DFT results

Crystal & Case & Functional & Remark & Result \\
\hline
a-InZnO (In:Zn = 1:5) & O atom (bonded to 4 Zn; 2.78 Å from the defect) at an O vacancy (charge 0; the missing O was bonded to 1 In and 3 Zn; nearest metals Zn at 1.6 Å, Zn at 2.1 Å, Zn at 2.3 Å, In at 2.6 Å and Zn at 3.3 Å) & LAK on r2SCAN geometries & such values missed their lab check; a learned potential made the glass & ¹⁷O NMR quadrupolar coupling parameter C_Q 2.02 MHz \\
a-GaZnO (Ga:Zn = 5:1) & O atom (bonded to 3 Ga and 1 Zn at 1.87 to 2.18 Å), defect-free, quenched sample 5 & DFT-r2SCAN & such values missed their lab check; a learned potential made the glass & ¹⁷O NMR quadrupolar coupling parameter C_Q -2.86 MHz; EFG asymmetry parameter η 0.83 \\
a-InGaZnO (In:Ga:Zn = 4:1:1) & O atom (bonded to 3 In; 2.83 Å from the defect) at an O vacancy (charge +2; the missing O was bonded to 2 In and 1 Ga; nearest metals In at 2.5 Å, Ga at 2.6 Å, In at 2.6 Å, In at 3.2 Å and In at 3.5 Å) & LAK on r2SCAN geometries & such values missed their lab check; a learned potential made the glass & ¹⁷O NMR quadrupolar coupling parameter C_Q 4.18 MHz \\
a-InGaO (In:Ga = 2:1) & O atom (bonded to 2 In and 1 Ga; to 3 In without the defect; 3.13 Å from the defect) at an O vacancy holding two H (charge 0; as two H on metals; the missing O was bonded to 2 In and 1 Ga; nearest metals Ga at 1.9 Å, In at 2.0 Å, In at 2.1 Å, In at 3.4 Å and In at 3.8 Å) & DFT-r2SCAN & such values missed their lab check; a learned potential made the glass; the structure isn't a minimum in HSE06; includes a lasting rearrangement of the glass & ¹⁷O NMR quadrupolar coupling parameter C_Q 4.04 MHz; EFG asymmetry parameter η 0.44 \\
a-InGaZnO (In:Ga:Zn = 1:3:6) & O atom (bonded to 2 Ga and 1 Zn; 3.03 Å from the defect) at an O vacancy holding one H (charge +1; as H on metal; the missing O was bonded to 4 Zn; nearest metals Zn at 2.0 Å, Zn at 2.0 Å, Zn at 2.9 Å, Zn at 2.9 Å and Zn at 3.3 Å) & LAK on r2SCAN geometries & such values missed their lab check; a learned potential made the glass & ¹⁷O NMR quadrupolar coupling parameter C_Q 5.35 MHz \\
a-GaZnO (Ga:Zn = 1:5) & O atom (bonded to 4 Zn; 3.85 Å from the defect) at an O vacancy (charge +2; the missing O was bonded to 1 Ga and 2 Zn; nearest metals Zn at 2.0 Å, Zn at 2.7 Å, Ga at 2.7 Å, Zn at 2.8 Å and Zn at 3.0 Å) & DFT-r2SCAN & such values missed their lab check; a learned potential made the glass; includes a lasting rearrangement of the glass & ¹⁷O NMR quadrupolar coupling parameter C_Q 2.48 MHz; EFG asymmetry parameter η 0.85 \\
amorphous In-Zn oxide (In:Zn = 1:3) & O atom (bonded to 1 In and 2 Zn; 2.97 Å from the defect) at interstitial H (charge -1; as H on metal; nearest metals Zn at 1.6 Å, Zn at 1.7 Å, Zn at 2.8 Å, Zn at 3.1 Å and Zn at 3.2 Å) & DFT-r2SCAN & such values missed their lab check; a learned potential made the glass; usually not the lowest form at this charge; includes a lasting rearrangement of the glass & ¹⁷O NMR quadrupolar coupling parameter C_Q 4.06 MHz; EFG asymmetry parameter η 0.77 \\
a-GaZnO (Ga:Zn = 2:1) & O atom (bonded to 2 Ga and 1 Zn; 2.90 Å from the defect) at interstitial H (charge -1; as H on metal; nearest metals Ga at 1.5 Å, Zn at 2.2 Å, Ga at 2.7 Å, Ga at 3.2 Å and Zn at 3.7 Å) & HSE06 on r2SCAN geometries & such values missed their lab check; a learned potential made the glass; usually not the lowest form at this charge & ¹⁷O NMR quadrupolar coupling parameter C_Q 4.85 MHz \\
a-InGaZnO (In:Ga:Zn = 1:4:1) & O atom (bonded to 2 Ga; 3.58 Å from the defect) at interstitial H (charge +1; as a hydroxyl; nearest metals Ga at 2.4 Å, In at 2.7 Å, Ga at 3.0 Å, Zn at 3.1 Å and Ga at 3.4 Å) & LAK on r2SCAN geometries & such values missed their lab check; a learned potential made the glass & ¹⁷O NMR quadrupolar coupling parameter C_Q -4.73 MHz \\
a-GaZnO (Ga:Zn = 1:2) & O atom (bonded to 1 Ga and 2 Zn; 3.82 Å from the defect) at an O vacancy (charge +2; the missing O was bonded to 1 Ga and 3 Zn; nearest metals Zn at 2.3 Å, Zn at 2.4 Å, Zn at 2.7 Å, Ga at 3.0 Å and Ga at 3.5 Å) & HSE06 on r2SCAN geometries & such values missed their lab check; a learned potential made the glass & ¹⁷O NMR quadrupolar coupling parameter C_Q 5.63 MHz \\
a-InGaZnO (In:Ga:Zn = 10:1:1) & O atom (bonded to 4 In; to 3 In without the defect; 2.74 Å from the defect) at an O vacancy with one H 2.5 Å away (charge -1; as H on metal; the missing O was bonded to 2 In and 1 Ga; the metals nearest to the vacant site are In at 1.4 Å, Ga at 1.6 Å, In at 2.2 Å, In at 3.2 Å and In at 3.5 Å) & DFT-r2SCAN & such values missed their lab check; a learned potential made the glass; metals trap two of the electrons, and in HSE06 such forms are almost never as stable as charge +1 & ¹⁷O NMR quadrupolar coupling parameter C_Q 1.73 MHz; EFG asymmetry parameter η 0.89 \\
amorphous In-Ga oxide (In:Ga = 1:5) & O atom (bonded to 1 In and 2 Ga; 3.44 Å from the defect) at an O vacancy holding one H (charge -1; as H on metal; the missing O was bonded to 1 In and 2 Ga; nearest metals Ga at 1.6 Å, Ga at 2.0 Å, In at 2.2 Å, Ga at 3.3 Å and Ga at 3.3 Å) & DFT-r2SCAN & such values missed their lab check; a learned potential made the glass; metals trap two of the electrons, and in HSE06 such forms are almost never as stable as charge +1 & ¹⁷O NMR quadrupolar coupling parameter C_Q 5.51 MHz; EFG asymmetry parameter η 0.40 \\
a-InGaO (In:Ga = 1:1) & O atom (bonded to 1 In and 2 Ga; 3.35 Å from the defect) at interstitial H (charge +1; as a hydroxyl; nearest metals Ga at 2.3 Å, Ga at 2.4 Å, Ga at 2.7 Å, Ga at 2.8 Å and In at 2.9 Å) & DFT-r2SCAN & such values missed their lab check; a learned potential made the glass & ¹⁷O NMR quadrupolar coupling parameter C_Q 5.44 MHz; EFG asymmetry parameter η 0.44 \\
a-InGaO (In:Ga = 3:1) & O atom (bonded to 3 In; 3.37 Å from the defect) at interstitial H (charge -1; as a hydroxyl; nearest metals Ga at 2.3 Å, In at 2.6 Å, In at 2.8 Å, Ga at 3.0 Å and In at 3.3 Å) & DFT-r2SCAN & such values missed their lab check; a learned potential made the glass; the structure isn't a minimum in HSE06; it may ionize in a larger cell; metals trap two of the electrons, and in HSE06 such forms are almost never as stable as charge +1; includes a lasting rearrangement of the glass & ¹⁷O NMR quadrupolar coupling parameter C_Q 4.18 MHz; EFG asymmetry parameter η 0.36 \\
am-In$_{2}$O$_{3}$ & O atom (bonded to 3 In; 3.37 Å from the defect) at an O vacancy (charge 0; the missing O was bonded to 4 In; nearest metals In at 2.0 Å, In at 2.1 Å, In at 2.3 Å, In at 2.8 Å and In at 3.4 Å) & LAK on r2SCAN geometries & such values missed their lab check; a learned potential made the glass; the structure isn't a minimum in HSE06; it may ionize in a larger cell & ¹⁷O NMR quadrupolar coupling parameter C_Q 3.30 MHz \\
am-InGaZnO$_{4}$ & O atom (bonded to 1 Ga and 3 Zn; 3.81 Å from the defect) at interstitial H (charge +1; as a hydroxyl; nearest metals In at 2.5 Å, Zn at 2.5 Å, Zn at 2.5 Å, Ga at 2.8 Å and Zn at 3.1 Å) & HSE06 on r2SCAN geometries & such values missed their lab check; a learned potential made the glass & ¹⁷O NMR quadrupolar coupling parameter C_Q -1.41 MHz \\
a-InZnO (In:Zn = 1:1) & O atom (neighbours Zn at 2.04 Å (which has 5 O), In at 2.11 Å (6 O), In at 2.18 Å (3 O), In at 2.23 Å (6 O); 3.4 Å from the defect) at an O vacancy (charge 0; the missing O was bonded to 2 In and 2 Zn; nearest metals In at 1.4 Å, Zn at 1.7 Å, In at 2.6 Å, Zn at 2.7 Å and Zn at 3.0 Å) & HSE06 on r2SCAN geometries & such values missed their lab check; a learned potential made the glass; it may ionize in a larger cell & ¹⁷O NMR quadrupolar coupling parameter C_Q 2.19 MHz; EFG asymmetry parameter η 0.33 \\
a-InGaZnO (In:Ga:Zn = 3:1:1) & O atom (neighbours Ga at 1.88 Å (which has 4 O), Zn at 2.14 Å (4 O), In at 2.14 Å (5 O), In at 2.18 Å (6 O); 2.6 Å from the defect) at an O vacancy (charge 0; the missing O was bonded to 2 In and 2 Zn; nearest metals Zn at 1.4 Å, Zn at 1.5 Å, In at 2.4 Å, In at 2.6 Å and Zn at 3.6 Å) & LAK on r2SCAN geometries & such values missed their lab check; a learned potential made the glass & ¹⁷O NMR quadrupolar coupling parameter C_Q 2.98 MHz; EFG asymmetry parameter η 0.70 \\
a-InGaO (In:Ga = 1:2) & O atom (bonded to 2 In and 2 Ga; to 1 In and 2 Ga without the defect; 3.28 Å from the defect) at an O vacancy holding one H (charge -1; as H on metal; the missing O was bonded to 2 In and 1 Ga; nearest metals In at 1.9 Å, In at 1.9 Å, Ga at 1.9 Å, In at 3.3 Å and Ga at 3.5 Å) & LAK on r2SCAN geometries & such values missed their lab check; a learned potential made the glass; metals trap two of the electrons, and in HSE06 such forms are almost never as stable as charge +1 & ¹⁷O NMR quadrupolar coupling parameter C_Q 3.65 MHz \\
a-InGaZnO (In:Ga:Zn = 2:1:1) & O atom (of a hydroxyl; neighbours Ga at 1.88 Å (which has 4 O), Ga at 1.92 Å (5 O); H at 0.981 Å; 0.98 Å from the defect) at interstitial H (charge +1; as a hydroxyl; nearest metals Ga at 2.4 Å, Ga at 2.6 Å, Ga at 2.8 Å, In at 3.1 Å and Zn at 3.1 Å) & LAK on r2SCAN geometries & such values missed their lab check; a learned potential made the glass; the sign means little, as η is near 1 & ¹⁷O NMR quadrupolar coupling parameter C_Q 7.13 MHz; EFG asymmetry parameter η 0.94 \\
a-InZnO (In:Zn = 2:1) & O atom (bonded to 3 In and 1 Zn; 3.83 Å from the defect) at interstitial H (charge -1; as a hydroxyl; nearest metals In at 2.4 Å, In at 2.6 Å, Zn at 2.7 Å, Zn at 2.7 Å and In at 2.8 Å) & DFT-r2SCAN & such values missed their lab check; a learned potential made the glass; it may ionize in a larger cell; metals trap two of the electrons, and in HSE06 such forms are almost never as stable as charge +1 & ¹⁷O NMR quadrupolar coupling parameter C_Q 2.10 MHz; EFG asymmetry parameter η 0.53 \\
a-InGaZnO (In:Ga:Zn = 2:1:3) & O atom (bonded to 2 In and 2 Zn at 1.95 to 2.16 Å), defect-free, quenched sample 4 & DFT-r2SCAN & such values missed their lab check; a learned potential made the glass & ¹⁷O NMR quadrupolar coupling parameter C_Q -2.04 MHz; EFG asymmetry parameter η 0.83 \\
a-InGaZnO (In:Ga:Zn = 1:1:2) & O atom (bonded to 1 In and 2 Zn; to 2 In and 2 Zn without the defect; 2.14 Å from the defect) at an O vacancy (charge 0; the missing O was bonded to 1 In and 2 Zn; nearest metals Zn at 1.9 Å, Zn at 2.0 Å, Ga at 2.7 Å, In at 2.7 Å and Zn at 3.5 Å) & HSE06 on r2SCAN geometries & such values missed their lab check; a learned potential made the glass & ¹⁷O NMR quadrupolar coupling parameter C_Q -2.99 MHz \\
amorphous Ga-Zn oxide (Ga:Zn = 1:1) & O atom (bonded to 1 Ga and 2 Zn at 1.85 to 1.93 Å), defect-free, quenched sample 3 & HSE06 on r2SCAN geometries & such values missed their lab check; a learned potential made the glass & ¹⁷O NMR quadrupolar coupling parameter C_Q 5.02 MHz \\
amorphous In-Ga-Zn oxide (In:Ga:Zn = 2:3:1) & O atom (bonded to 3 Ga at 1.87 to 1.98 Å), defect-free, quenched sample 5 & HSE06 on r2SCAN geometries & such values missed their lab check; a learned potential made the glass & ¹⁷O NMR quadrupolar coupling parameter C_Q 4.06 MHz \\
a-InGaZnO (In:Ga:Zn = 1:3:2) & O atom (bonded to 1 In and 2 Ga; 2.88 Å from the defect) at an O vacancy (charge +2; the missing O was bonded to 3 Ga; nearest metals Ga at 1.9 Å, Ga at 2.1 Å, Ga at 2.4 Å, Ga at 3.3 Å and Ga at 3.3 Å) & LAK on r2SCAN geometries & such values missed their lab check; a learned potential made the glass; includes a lasting rearrangement of the glass & ¹⁷O NMR quadrupolar coupling parameter C_Q 4.34 MHz \\
am-Ga$_{2}$O$_{3}$ & O atom (bonded to 4 Ga; to 3 Ga without the defect; 2.59 Å from the defect) at an O vacancy holding two H (charge 0; as two H on metals; the missing O was bonded to 3 Ga; nearest metals Ga at 1.8 Å, Ga at 1.9 Å, Ga at 2.0 Å, Ga at 2.8 Å and Ga at 3.2 Å) & HSE06 on r2SCAN geometries & such values missed their lab check; a learned potential made the glass & ¹⁷O NMR quadrupolar coupling parameter C_Q -4.16 MHz \\
a-InZnO (In:Zn = 5:1) & O atom (bonded to 3 In and 1 Zn; 3.39 Å from the defect) at an O vacancy (charge 0; the missing O was bonded to 3 In; nearest metals In at 1.6 Å, In at 1.7 Å, In at 2.0 Å and In at 3.8 Å) & LAK on r2SCAN geometries & such values missed their lab check; a learned potential made the glass; the sign means little, as η is near 1 & ¹⁷O NMR quadrupolar coupling parameter C_Q 2.50 MHz \\
a-InGaZnO (In:Ga:Zn = 4:2:3) & O atom (bonded to 2 In and 1 Ga; 3.71 Å from the defect) at an O vacancy (charge 0; the missing O was bonded to 1 In, 1 Ga and 2 Zn; nearest metals Ga at 1.5 Å, Zn at 1.7 Å, Zn at 2.1 Å, In at 2.4 Å and Zn at 3.4 Å) & HSE06 on r2SCAN geometries & such values missed their lab check; a learned potential made the glass & ¹⁷O NMR quadrupolar coupling parameter C_Q -3.93 MHz \\
amorphous In-Ga-Zn oxide (In:Ga:Zn = 5:1:6) & O atom (bonded to 1 In and 3 Zn; 2.97 Å from the defect) at an O vacancy holding one H (charge +1; as H on metal; the missing O was bonded to 2 In and 2 Zn; nearest metals In at 1.8 Å, In at 2.1 Å, Zn at 2.4 Å, Zn at 2.7 Å and Zn at 2.9 Å) & HSE06 on r2SCAN geometries & such values missed their lab check; a learned potential made the glass; includes a lasting rearrangement of the glass; the sign means little, as η is near 1 & ¹⁷O NMR quadrupolar coupling parameter C_Q -1.92 MHz \\
a-InGaZnO (In:Ga:Zn = 1:2:1) & O atom (bonded to 2 Ga and 1 Zn; 2.92 Å from the defect) at an O vacancy (charge 0; the missing O was bonded to 1 In and 3 Ga; nearest metals Ga at 1.4 Å, In at 2.0 Å, Ga at 2.3 Å, Ga at 2.6 Å and Ga at 3.5 Å) & HSE06 on r2SCAN geometries & such values missed their lab check; a learned potential made the glass & ¹⁷O NMR quadrupolar coupling parameter C_Q 5.85 MHz \\
amorphous In-Ga-Zn oxide (In:Ga:Zn = 3:2:1) & O atom (bonded to 2 In and 1 Ga; 2.67 Å from the defect) at an O vacancy holding two H (charge 0; as two H on metals; the missing O was bonded to 1 In and 2 Ga; nearest metals Ga at 2.1 Å, In at 2.1 Å, Ga at 2.4 Å, Ga at 3.2 Å and In at 3.7 Å) & HSE06 on r2SCAN geometries & such values missed their lab check; a learned potential made the glass & ¹⁷O NMR quadrupolar coupling parameter C_Q 4.52 MHz \\